a shorted capacitor of wurtzite Al0.67Sc0.33N (0001) between Mo(110) electrodes, 8 cation planes thick, ordered alloy with zigzag chains of the rarer cation, bcc Mo strained to fit the film, abrupt single-domain model, with Al in place of the metal of the electrode's first plane at its top interface, polarized toward the top interface; PBEsol on r2SCAN+rVV10 geometries (remark: not checked against measurements; an electrode reconstructed); shift of the top interface's electron barrier from the unmodified interface's: -0.08 eV
a shorted capacitor of polar (Pca21) Hf0.5Zr0.5O2 (001) between Ti-ended TiN(111) electrodes, 8 cation planes thick, ordered alloy, rock-salt TiN strained to fit the film, abrupt single-domain model, polarization counted from cubic fluorite, with Al in place of the metal of the electrode's first plane at its top interface, polarized toward the top interface; r2SCAN+rVV10 (remark: not checked against measurements; electrons in the film probably pin an interface's barrier; the film became distorted at an interface; the reference film became distorted at an interface); shift of the top interface's electron barrier from the unmodified interface's: -0.12 eV